DFT results

HSE06 on r2SCAN geometries predicts that MgZnO2 (Pmc21) with Nb on 12.5% of the Zn sites (2.6×10²¹ cm⁻³) (ordered alloy, periodic array of neutral dopants, at the undoped r2SCAN lattice, site symmetry m, no spin-orbit coupling) (remark: not checked against measurements; the host is distorted throughout the cell; another form is close in energy, and other methods may prefer it) has a theoretical mean energy of the majority-spin Nb d level in the gap above the valence band edge of 3.31 eV, a theoretical bottom of the majority-spin Nb d level in the gap, above the valence band edge of 3.29 eV, a theoretical top of the majority-spin Nb d level in the gap above the valence band edge of 3.33 eV, an occupancy of the majority-spin Nb d-like gap state of 100 % and a Nb character of the majority spin in-gap Nb d level of 79 %.